Calculated properties

wurtzite gallium nitride, lithium substitutional on gallium (Li<sub>Ga</sub>), charge +1, spin 3/2, about Cs symmetry, nucleus: Ga with 4 N at 1.92 to 1.96 Å, 3.84 Å from the atom with the most spin, mean of 3 alike by DD-PBE0 on HSE06 geometries (remark: a lower, rearranged state exists; the ground state is unsure) → ⁶⁹Ga quadrupole coupling constant -9.28 MHz, Voronoi spin population of the atom -0.002 electrons